We ran r2SCAN+rVV10 on C1 Cu1 Y1 (P42/mmc) and found that its energy of formation is -0.31 eV per atom.

We ran PBEsol on Se3 Y2 (Ia-3) and found that its energy of formation is -1.88 eV per atom.

When F6 In1 Pd1 (P2/c) is calculated with r2SCAN, the energy of formation is -2.09 eV per atom.

We ran PET-OMat-S (machine-learned potential) on Co2 Se3 (R-3) and found that its energy of formation is -0.28 eV per atom.

We ran r2SCAN on Lu1 N2 O1 Ta1 (P21/c) (remark: doubtful: it includes the strain energy of another functional's geometry) and found that its energy of formation is -2.20 eV per atom.

In experiments on NaFeO2 (R-3m), the formation enthalpy is -698 kJ/mol, or -1.81 eV/atom (trigonal, 298 K). We ran PBEsol on O3-type NaFeO2 (remark: not the ground state; doubtful: the run may have ended in a false, metastable or unconverged electronic or spin state) and found that its energy of formation is -1.39 eV per atom.

We ran PBEsol on Pu2SOF2 (I222) and found that its energy of formation is -2.87 eV per atom.

We ran vdW-DF3-opt1 on Sb4 Ti3 (I4/mmm) (remark: doubtful: it includes the strain energy of another functional's geometry) and found that its energy of formation is -0.36 eV per atom.

When Ba3 Mg1 O8 Rh2 (P-3m1) is calculated with MS-PBEl (remark: doubtful: it includes the strain energy of another functional's geometry), the energy of formation is -1.65 eV per atom.

When TaAu3 (Pmmn) is calculated with PBEsol, the energy of formation is -0.07 eV per atom.

When Pt1 Sn4 (P3121) is calculated with BEEF-vdW, the energy of formation is -0.21 eV per atom.

When Hf1 P1 Ti1 (P-62m) is calculated with rMS-RPBEl, the energy of formation is -1.10 eV per atom.

We ran HSE06 on Nb1 Ru6 Si5 (Cmmm) and found that its energy of formation is -0.75 eV per atom.

When Ba4 Te10 Zr3 (I4/mmm) is calculated with PBEsol, the energy of formation is -1.19 eV per atom.

When As1 Cu1 Se4 (C2/c) is calculated with PBEsol, the energy of formation is 0.07 eV per atom.

When W2MoSi2 (P4/mbm) is calculated with LDA, the energy of formation is -0.12 eV per atom.